First-principles data

a-InGaZnO4, Ga atom (bonded to 4 O; 3.85 Å from the defect) at interstitial H (charge +1; as a hydroxyl; nearest metals Zn at 2.3 Å, Ga at 2.5 Å, Zn at 2.6 Å, Ga at 2.7 Å and Zn at 3.4 Å) / r2SCAN (remark: not checked against measurements; a learned potential made the glass; without the cell's charged background, about 0.2 eV higher per unit of positive charge; with the core hole its sign may differ) / initial-state Ga 1s binding-energy shift (relative to its element's mean in the defect-free film): 0.22 eV / initial-state Ga 1s binding-energy shift (relative to the same atom without the defect): -0.03 eV
reaction Pt(CH2)(CH3)(cod)* → Pt(CH3)(cod)* + CH2* on Si-terminated PtSi(011) (axes b < a < c), cod: 1,5-cyclooctadiene / rev-vdW-DF2 / Pt-C distance in the transition state (breaking bond): 3.59 Å / magnitude of the transition state's imaginary frequency (rigid slab): 90 cm-1 / net Bader charge on the adsorbate in the transition state: -1.60 e / zero-point correction to the forward barrier: -0.06 eV
gas-phase reaction Li(C5Me5) → Li + C5Me5 / PBE0-D3(BJ) / Li-C distance to the leaving ligand in the reactant: 2.072 Å / total Wiberg-Mayer bond order to the leaving ligand: 0.20 / Bader charge on the leaving ligand in the reactant: -0.86 e / electronic dissociation energy to unrelaxed fragments: 325 kJ/mol
the aqueous equilibrium [CrO2(O2)(OH)]⁻ ⇌ [CrO3(O2)]²⁻ + H⁺, ligand, in any protonation state: peroxide / ωB97M-V/SMD//B3LYP-D4 with 12 explicit outer waters plus a DLPNO-CCSD(T) correction found without them (remark: the same calculation in ωB97M-V/SMD missed its lab check; the method's mean absolute error on like measurements is 1.9 log units; a large T1 diagnostic) / pKa at 25 °C: 15.0
H-covered Si(111) with one H adsorbed on each first-layer Si atom, recoil ejection of Si from the surface, kick along the outward normal to the Si atom, which has 4 Si-Si bonds to the surface and lies 2.26 Å below the highest atom, 1.15 nm² cell at 0 K / RPBE on r2SCAN geometries (remark: the same calculation in r2SCAN missed its lab check on differences between elements' cohesive energies) / frozen-atom removal energy (to take neutral Si far away with every atom frozen): 8.40 eV
pristine Mo(110), W atom (in F3W; bonded to 3 F, and to 2 Mo of the surface) of the adsorbed product of the step WF4* → WF3* + F* (earlier: WF6 dissociates at its bond to F, then the fragment gives F to the face), 0.89 nm⁻² coverage / RPBE ΔSCF on r2SCAN+rVV10 geometries (remark: not checked against measurements; the product may have lower forms; less sure for a transition metal in a compound) / core-level W 4f7/2 binding-energy shift (relative to W bonded to 6 F in gaseous WF6, after adding the adsorbate-free surface's work function): -8.81 eV
amorphous phase of In-Ga-Zn-O with 2:1:3 cation stoichiometry, O atom (neighbours Zn at 1.93 Å (which has 4 O), Zn at 1.96 Å (4 O), Zn at 2.00 Å (4 O), In at 2.29 Å (5 O); 2.48 Å from the defect) at an O vacancy (charge +2; the missing O was bonded to 1 In, 1 Ga and 2 Zn; nearest metals Zn at 2.1 Å, Zn at 2.1 Å, In at 2.4 Å, Ga at 2.6 Å and In at 3.0 Å) / r2SCAN (remark: such values missed their lab check; a learned potential made the glass) / quadrupole coupling C_Q of ¹⁷O: -1.38 MHz / field-gradient asymmetry η: 0.89
gas-phase dissociation SiMe(NH2)2⁺ → SiMe(NH2) + NH2⁺ / ωB97M-V//ωB97X-D3(BJ) (remark: not checked against measurements) / dissociation energy at 0 K: 8.51 eV
Re at the coincidence interface of Mo(110) with Ti-terminated TiN(111), substituting on the most open Mo site, one solute atom per 0.98 nm², matched at 14:13 surface cells, rotated by 0.8°, TiN strained by 0.2% and -2.7% / r2SCAN (remark: not checked against measurements; an idealized interface, with no sites tried inside the TiN) / segregation energy from a substitutional site in bulk Mo (negative if bound): -0.27 eV
gas-phase dissociation HfCp2(OMe)⁺ → HfCp2 + OCH3⁺ (rearranged) / ωB97M-V//ωB97X-D3(BJ) (remark: not checked against measurements; a ground state's spin is unsure) / dissociation energy at 0 K: 6.85 eV
TiN(001)/m-ZrO2(010)/TiN(001) stack with 5.5 extra O atoms per nm², Ti atom (bonded to 5 N at 2.00 to 2.38 Å, 1 O at 2.20 Å and 1 Cl at 2.39 Å; bonded to the added Cl; in the electrode's outer plane) at Cl on O's site (2.1 Å into the monoclinic ZrO2(010) from the electrode's outer plane) in a stack / r2SCAN (remark: one small model of the interface) / Bader charge of Ti (ground state): 2.01 e
gas-phase reaction PO(OH)⁻ → PO + OH⁻ / ωB97M-V//ωB97X-D3(BJ) (remark: not checked against measurements) / dissociation energy at 0 K: 3.34 eV
reaction HSCH2CH2SH(g) → HSCH2CH2S(g) + H(g), parent molecule: 1,2-ethanedithiol / ωB97M-V//ωB97X-D3(BJ) (remark: not checked against measurements) / bond dissociation energy at 0 K: 3.68 eV
polar Pca2₁ Hf0.5Zr0.5O2 containing Sc on 6.25% of cation sites together with compensating O-site vacancies on 1.56% of O sites, (111) film, biaxial strain ε = -3%, one quasi-random cation arrangement in a Hf15Zr15Sc2O63 cell / r2SCAN+rVV10 / mean Bader charge of Sc: 2.11 e / mean Bader charge of Hf: 2.72 e / mean Bader charge of Zr: 2.68 e / mean Bader charge of O: -1.35 e
loss of one H atom from adsorbed CH2C(O)CHC(CH2)O to the Rh(111) surface, leaving CH2C(O)CHC(CH)O* and H*, at an oxygen precoverage of 6.0 atoms per nm², surface cell area 1.01 nm² / rev-vdW-DF2 (remark: not checked against measurements) / reaction energy (each species adsorbed separately): 0.98 eV
gaseous NiO, name: nickel monoxide / ωB97X-D3(BJ) / Ni-O distance: 1.613 Å
hydrogen interstitial (H_i) in a-In-Ga-Zn-O with In:Ga:Zn = 1:1:4, structure 2, 156 atoms per cell / HSE06 (remark: a learned potential made the glass; not checked against measurements; the RPA puts such levels lower in energy) / transition level below conduction band (+1/-1, between each charge's most stable site, counting only the hydride at -1): -0.99 eV / transition level below conduction band (+1/-1, between each charge's most stable site): -0.78 eV
gaseous InMe2(dmp), name: (3-dimethylaminopropyl)dimethylindium (DADI) / binary-encounter-Bethe (BEB) theory on Hartree-Fock orbitals with an ωB97M-V threshold (remark: not checked against measurements) / total electron-impact ionization cross section at 70 eV: 25.3 Å² / total electron-impact ionization cross section at 100 eV: 24.8 Å² / total electron-impact ionization cross section at 200 eV: 19.9 Å² / total electron-impact ionization cross section at 500 eV: 11.8 Å² / total electron-impact ionization cross section at 1000 eV: 7.20 Å²
surface reaction Al(acac)(ads) → Al(ads) + acac(ads) on Co(0001), acac: acetylacetonate / r2SCAN+rVV10//rev-vdW-DF2 (remark: this method puts whole depositions too far uphill) / reaction energy (each species adsorbed separately): 1.41 eV
monoclinic zirconium dioxide (#14), chromium at an interstitial site / r2SCAN / Bader charge of the Cr atom (defect charge +5): 2.08 e / Bader charge of the Cr atom (defect charge +4): 1.93 e / Bader charge of the Cr atom (defect charge +3): 1.74 e / Bader charge of the Cr atom (defect charge +2): 1.39 e / Bader charge of the Cr atom (defect charge +1): 1.13 e / Bader charge of the Cr atom (defect charge 0): 0.97 e
wurtzite Al0.75Sc0.25N with As on 4.17% of the anion sites, stress-free, one quasi-random Al36Sc12N46As2 cell, single domain / LDA (remark: the same calculation in r2SCAN+rVV10 missed its lab check) / piezoelectric constant d33: 13.8 pm/V / piezoelectric constant d31: -5.2 pm/V / piezoelectric constant d15: -3.0 pm/V / piezoelectric constant d33,f of a clamped film (along c): 8.73 pm/V
β-Si3N4(0001) with 6.0 NH2 and 6.0 NH per nm², band of the antisymmetric N-H stretch of NH2 bonded to Hf and Si (mixed with the N-H stretch of weakly hydrogen-bonded NH bonded to two Si; one mode per cell) at the reacting site after the step N-H* + Hf(NEtMe)4 → N-Hf(NEtMe)3* + HNEtMe, 1.5 nm² cell / PBEsol (remark: the product may have lower forms) / mean length of the stretching bonds: 1.027 Å
slab model of the monoclinic HfO2 (011) surface (P21/c, free-standing, 8 cation layers), uncapped, lattice free to relax in plane, pre-relaxation areas / r2SCAN+rVV10 (remark: not checked against measurements) / spacing between cation layers 1 and 2 (counted from the surface, mean of both faces): 1.249 Å / spacing between cation layers 2 and 3 (counted from the surface, mean of both faces): 2.276 Å / spacing between cation layers 3 and 4 (counted from the surface, mean of both faces): 1.473 Å / spacing between cation layers 4 and 5 (counted from the surface, mean of both faces): 2.178 Å
the reaction CH3CCH3* → CH3CCH2* + H* on N/Ti-terminated TiN(100) / harmonic transition-state theory on rev-vdW-DF2 (remark: this method missed its lab check on barriers) / log10 of the forward rate constant in s⁻¹ (200 °C): 3.9 / log10 of the forward rate constant in s⁻¹ (300 °C): 5.7 / log10 of the forward rate constant in s⁻¹ (400 °C): 7.0 / log10 of the backward rate constant in s⁻¹ (300 °C, per site at unit coverages): 6.2